Calculated properties

| Formula | Symmetry | Functional | ΔH_f [eV atom⁻¹] |
|---|---|---|---|
| RbPt2S3 | R-3m, rhombohedral | DFT (r2SCAN) | -0.82 |